First-principles data

Crystal & Symmetry & Case & Theory & Result \\
\hline
CdHgZnTe3 & P3m1 & (11-20) surface, 4.5 Å film & HSE06@PBE & theoretical electronic band gap 2.5 eV \\
Pd$_{6}$BaSi$_{4}$ & P$\bar{6}$m2 & - & GGA-PBEsol & density of states N(E) averaged over approximately E$_{F}$ ± 0.4 eV 0.423 states/eV per atom \\